TM gives Sc6Se3TeO2 [C2/m] a density of states N(E) averaged over approximately EF ± 0.4 eV of 0.548 states/eV per atom.

DFT-HSE06 gives Ag3ZnBa [No. 107] an incompressibility of 44 GPa.

PBEsol+DMFT predicts that CrBa2SbO6 [No. 225] (+0.75% equibiaxial strain in (111)) has a long-time d-shell moment in the paramagnet (maximum over sites) of 2.950 μ_B and an instantaneous d-shell moment (maximum over sites) of 3.080 μ_B.

r²SCAN+D3(BJ) gives Cs2KLaI6 [Fm-3m] a ΔEf of -1.96 eV per atom.

GLLB-SC predicts that PtHf2S6 [No. 164] has an electron band mass of 0.63 m_e.

HISS predicts that AlGaNP [No. 156] has a lowest optical-branch frequency at the BZ center (negative for an imaginary mode) of 78.31 cm⁻¹.

DFT-HSE06 predicts that Au2V [No. 71] (remark: not the ground state; doubtful: it relaxed to a cell whose proportions differ from the given one's by over 8%) has a calculated bandgap of 0.00 eV.

BEEF-vdW gives La2NiGa3 [Pmm2] a volume per atom of 23.0 Å³/atom.

DFT-PBEsol predicts that SnAu2Sc [No. 139] has a volume per atom of 19.2 Å³/atom.

DFT-HSE06 predicts that InAgMg2Se4 [No. 121] has a calculated bandgap of 2.20 eV.

DFT-r2SCAN predicts that SrCa2SSe2 [Immm] (remark: doubtful) has an electron band mass of 0.41 m_e.

HISS predicts that NiPt3Mn4 [No. 123] has a density of states N(E) averaged over approximately EF ± 0.2 eV of 0.183 states/eV per atom, a degree of spin polarisation around EF of 3.43 % and a largest single-site spin moment (m_max) of 4.425 μ_B.